Calculated properties

Within DFT-r2SCAN, triclinic Y3AuS6 (space group P-1, triclinic) (at T = 600 K) is found to have a wavenumber below which vibrational modes carry 50% of the heat current of 41 cm^-1 and a wavenumber below which vibrational modes carry 90% of the heat current of 118 cm^-1.

Within r2SCAN+U, Mg3Ni5O8 (space group R-3m) (at 600 K) is found to have a wavenumber below which vibrational modes carry 50% of the heat current of 92 cm^-1 and a wavenumber below which vibrational modes carry 90% of the heat current of 281 cm^-1.

SrSnS2 (space group P21/c) (at 300 K) was studied in r2SCAN+rVV10, where its wavenumber below which vibrational modes carry 50% of the heat current equals 43 cm^-1 and its wavenumber below which vibrational modes carry 90% of the heat current equals 127 cm^-1.

Within DFT-r2SCAN, hexagonal LiBeSb (space group P6_3mc, hexagonal) (at T = 600 K) is found to have a wavenumber below which vibrational modes carry 50% of the heat current of 80 cm^-1 and a wavenumber below which vibrational modes carry 90% of the heat current of 110 cm^-1.

Within DFT-r2SCAN, cubic HfNH (space group F-43m, cubic) (at T = 600 K) is found to have a wavenumber below which vibrational modes carry 50% of the heat current of 111 cm^-1 and a wavenumber below which vibrational modes carry 90% of the heat current of 183 cm^-1.

orthorhombic CuSO4 (space group Pnma, orthorhombic) (at T = 300 K) was studied in DFT-r2SCAN, where its wavenumber below which vibrational modes carry 50% of the heat current equals 62 cm^-1 and its wavenumber below which vibrational modes carry 90% of the heat current equals 209 cm^-1.

orthorhombic CuGaTeSe (space group I2_12_12_1, orthorhombic) (at T = 600 K) was studied in r2SCAN+rVV10, where its wavenumber below which vibrational modes carry 50% of the heat current equals 33 cm^-1 and its wavenumber below which vibrational modes carry 90% of the heat current equals 73 cm^-1.

BaV2SiO8 (space group P-3) (at 300 K) was studied in DFT-r2SCAN, where its wavenumber below which vibrational modes carry 50% of the heat current equals 114 cm^-1 and its wavenumber below which vibrational modes carry 90% of the heat current equals 408 cm^-1.

Within DFT-r2SCAN, monoclinic TiGe2O6 (space group C2/c, monoclinic) (at T = 600 K) is found to have a wavenumber below which vibrational modes carry 50% of the heat current of 92 cm^-1 and a wavenumber below which vibrational modes carry 90% of the heat current of 467 cm^-1.

trigonal GeSi7O16 (space group P3_121, trigonal) (at T = 300 K) was studied in DFT-r2SCAN, where its wavenumber below which vibrational modes carry 50% of the heat current equals 57 cm^-1 and its wavenumber below which vibrational modes carry 90% of the heat current equals 194 cm^-1.

Within DFT-r2SCAN, Na3AlH6 (space group P21/c) (at 300 K) is found to have a wavenumber below which vibrational modes carry 50% of the heat current of 66 cm^-1 and a wavenumber below which vibrational modes carry 90% of the heat current of 177 cm^-1.

orthorhombic BaAl2Te2Se2 (space group Cccm, orthorhombic) (at T = 600 K) was studied in r2SCAN+rVV10, where its wavenumber below which vibrational modes carry 50% of the heat current equals 34 cm^-1 and its wavenumber below which vibrational modes carry 90% of the heat current equals 156 cm^-1.

Within DFT-r2SCAN, monoclinic Zn2MnSe3 (space group Cc, monoclinic) (at T = 300 K) is found to have a wavenumber below which vibrational modes carry 50% of the heat current of 36 cm^-1 and a wavenumber below which vibrational modes carry 90% of the heat current of 95 cm^-1.

Within r2SCAN+rVV10, trigonal CdZnSe2 (space group P3m1, trigonal) (at T = 300 K) is found to have a wavenumber below which vibrational modes carry 50% of the heat current of 36 cm^-1 and a wavenumber below which vibrational modes carry 90% of the heat current of 84 cm^-1.

Within DFT-r2SCAN, YAlS3 (space group Pnma) (at 600 K) is found to have a wavenumber below which vibrational modes carry 50% of the heat current of 63 cm^-1 and a wavenumber below which vibrational modes carry 90% of the heat current of 277 cm^-1.

hexagonal K3ZrIr2O9 (space group P6_3/mmc, hexagonal) (at T = 300 K) was studied in DFT-r2SCAN, where its wavenumber below which vibrational modes carry 50% of the heat current equals 65 cm^-1 and its wavenumber below which vibrational modes carry 90% of the heat current equals 171 cm^-1.